Simulation summary

compound; space group; functional; remark; result; expt.
HfN(100) contact to single-layer GeS; -; r²SCAN+rVV10; the sheet didn't stay whole; "unrelaxed work of separation W_sep 1.97 J m-2; interlayer distance 2.79 angstrom; contact work function 2.28 eV; vacuum level change (sheet-covered minus bare surface) 1.61 eV"; -
In0.1875Ga0.8125As0.5625P0.4375/InxAl1−xP (x = 0.4375) heterostructure on GaAs(001); -; HSE06+SOC; -; "CBO (In0.4375Al0.5625P relative to In0.1875Ga0.8125As0.5625P0.4375) 0.0199 eV; VBO (In0.1875Ga0.8125As0.5625P0.4375 relative to In0.4375Al0.5625P) 0.634 eV; calculated band gap of In0.1875Ga0.8125As0.5625P0.4375 1.52 eV; calculated band gap of In0.4375Al0.5625P 2.18 eV"; -
perovskite CaSnO3(100) on a tetragonal Ga2AsP(112) [zincblende (110)] substrate; -; r²SCAN+rVV10; -; "ideal work of separation 1.44 J m-2; shortest interatomic distance across the interface 1.95 angstrom; interface dipole -0.990 eV"; -
Fddd TiSi2(111) on Pnma Ni2Si(001), fit 3; -; r²SCAN+rVV10; -; "ideal work of separation 3.44 J m-2; shortest interatomic distance across the interface 2.17 angstrom; CPD 0.00914 eV"; -
tetragonal Sc5Co2Bi; P4/mmm; r²SCAN+rVV10; -; total magnetic moment per atom 0.4 μ_B/atom; -
hexagonal MoC(10-10)/cubic ZnS(110); -; r²SCAN+rVV10 with HSE06 band edges; this method failed a lab check: a barrier's change between two metals on one substrate; "n-type Schottky barrier 0.920 eV; p-type Schottky barrier 2.48 eV"; -
Tl(10-10) contact to single-layer α-In2Se3 (tetrahedral In down); -; r²SCAN+rVV10 with HSE06 band edges; this method failed a lab check: a barrier's change between two contacts, against spectra; "n-type Schottky barrier 0.0797 eV; p-type Schottky barrier 1.46 eV"; -
interface between IrTc and a-Al2O3; -; r2SCAN; "a learned potential made the glass; this method failed a lab check: effective work function on HfO₂"; metal gate effective work function 4.56 eV; -
cubic TlSe(100) surface; Fm-3m; r²SCAN+rVV10; -; specific surface energy 0.4 J m-2; -
hexagonal Hf2S(0001)/orthorhombic SrCaSn(001); -; r²SCAN+rVV10 with HSE06 band edges; this method failed a lab check: a barrier's change between two metals on one substrate; "n-type Schottky barrier 0.606 eV; p-type Schottky barrier 0.0129 eV"; -
D03 Fe3Si; -; r2SCAN; -; calculated band gap 0.0 eV; band gap = 0 eV (metallic, no gap)
cubic Dy2O3(110)/tetragonal HfO2(100); -; r²SCAN+rVV10 with HSE06 band edges; 4f levels left out; "VBO (Dy2O3 relative to HfO2) -0.101 eV; CBO (Dy2O3 relative to HfO2) -0.914 eV"; -